Calculated properties

compound & space group & theory & result \\
\hline
HgZrHf$_2$B$_4$ & P$\bar{6}$m2 & r2SCAN & atomic volume 13 A^3/atom \\
TiMg$_2$GeO$_6$ & R3 & G0W0@r2SCAN (with r2SCAN's spin-orbit coupling added) & minimum vertical band gap from one-shot GW with spin-orbit coupling 5.91 eV; calculated offset of the smallest direct gap above the band gap in G0W0 with SOC 0.06 eV \\
CuCaI & P$\bar{3}$m1 & r2SCAN+rVV10 & net magnetic moment μ 0.0 Bohr magnetons per atom \\
BeRb$_2$SiO$_4$ & C2 & r2SCAN & E$_f$ -2.6 eV atom⁻¹ \\
Zr4NCl6 & P-3m1 & r2SCAN+rVV10 & net magnetic moment μ 0.0 Bohr magnetons per atom \\
double perovskite CuCs$_2$SbCl$_6$ & - & r2SCAN, averaged at 300 K & direction-averaged hole mass 0.551 m_0 \\
Bi$_2$PbY$_3$Li$_3$ & P$\bar{6}$m2 & r2SCAN & ρ(300 K) 61 μΩ-cm \\
BaK$_2$Ge$_2$Te$_2$O$_{12}$ & P$\bar{3}$ & vdW-DF-cx & E$_f$ -1.7 eV atom⁻¹ \\